We ran r2SCAN+rVV10 on the 151Eu Mössbauer effect in As<sub>6</sub>Eu<sub>5</sub>Sn<sub>2</sub> in Pbam and found that its mean IS (vs. EuF<sub>3</sub>) is -10.0 mm/s.
When the 151Eu Mössbauer spectrum of EuSe2O5 in P-1 is calculated with r2SCAN, the mean IS (vs. EuF<sub>3</sub>) is -6.5 mm/s.